First-principles data

KInO<sub>2</sub> (R-3m) by ωB97X -> computed bandgap 6.7 eV
InZrN<sub>2</sub> (P4/mmm), lattice fixed to that of YZrN<sub>2</sub> by HSE12 -> average DOS within approximately ±0.2 eV of the Fermi level 0.218 states/eV per atom, average v<sub>F</sub> 10.16 10⁵ m/s